Task: estimate the DFT (r2SCAN) result for BaCaCuAl [#160] (on the lattice of BaCaCuGa).
Answer: density of states within about 0.2 eV of the Fermi level 0.828 states/eV per atom, mean Fermi velocity 3.205 10⁵ m/s, Drude plasma energy (mean over directions) 3.025 eV, Drude plasma energy (in the basal plane) 3.158 eV, Drude plasma energy (along c) 2.740 eV and resistivity times mean free path, ρλ (mean over directions) 24.28 10⁻¹⁶ Ω m²

Task: estimate the DFT (r2SCAN) result for BaRh2As2 [#139] (on the lattice of BaRh2P2).
Answer: density of states within about 0.2 eV of the Fermi level 0.507 states/eV per atom